At the r2SCAN meta-GGA level, t-ZrO2 (space group P42/nmc) co-doped with 6.25% La and 6.25% Gd on cation sites plus 3.12% compensating V_O per O site (stress-free, Zr28La2Gd2O62 SQS supercell, one configuration) (remark: not checked against measurements) shows a shortest edge of the pseudocubic cell of 5.156 Å, a middle edge of the pseudocubic cell of 5.158 Å and a longest edge of the pseudocubic cell of 5.219 Å.